DFT results

We ran DFT (r2SCAN) on sulphur difluoride [P4₂/mnm] and found that its net magnetic moment μ is 0.00 μ_B/atom.
When Co₆Ag₃C (cobalt silver carbide) [Fmmm] is calculated with DFT (r2SCAN) (remark: the magnetic order is undecided), the net magnetic moment μ is 1.09 μ_B/atom.
We ran DFT (r2SCAN) on Cu₂TaO₃ (copper tantalum oxide) [P2/c] (remark: the magnetic order is undecided) and found that its net magnetic moment μ is 0.04 μ_B/atom.
We ran DFT (r2SCAN) on intermetallic YNbCo [I4/mmm] and found that its net magnetic moment μ is 0.00 μ_B/atom.
We ran r2SCAN+U on CsLaFe₁₂O₂₀ (cesium lanthanum iron oxide) [F23] and found that its net magnetic moment μ is 0.00 μ_B/atom.
When Y₇B (yttrium boride) [Pmma] is calculated with DFT (r2SCAN) (remark: the magnetic order is undecided), the net magnetic moment μ is 0.56 μ_B/atom.
We ran DFT (r2SCAN) on Al₂Zn₃Mn₄Mo₂B₂ [Cmmm] and found that its net magnetic moment μ is 0.00 μ_B/atom.
We ran DFT (r2SCAN) on ZnGa₆PbAs₈ (zinc gallium lead arsenide) [F4̄3m] and found that its net magnetic moment μ is 0.00 μ_B/atom.